We ran r2SCAN+rVV10 on Rb2Mg3Br8 (space group C2/m) and found that its valence-band separation E_v1 − E_v2 is 0.00 eV.

We ran r2SCAN+rVV10 on Cs3SmTb2Te6 (space group C2/m) and found that its valence-band separation E_v1 − E_v2 is 0.00 eV.

We ran r²SCAN on K2ThGe2O6 (space group C2/m) and found that its valence-band separation E_v1 − E_v2 is 1.10 eV.

We ran r2SCAN+rVV10 on AuInCl4 (space group I-4) and found that its valence-band separation E_v1 − E_v2 is 0.00 eV.

We ran r²SCAN on KBPO4F (space group Cc) and found that its valence-band separation E_v1 − E_v2 is 0.00 eV.

We ran r2SCAN+rVV10 on Rb2NaAlP2 (space group Ibam) and found that its valence-band separation E_v1 − E_v2 is 0.23 eV.

When ordered Cd0.8Zn0.2F2 (space group R-3m) is calculated with r²SCAN, the valence-band separation E_v1 − E_v2 is 0.08 eV.

When C9H8N3O5SV (space group P21/m) is calculated with r2SCAN+rVV10, the valence-band separation E_v1 − E_v2 is 0.10 eV.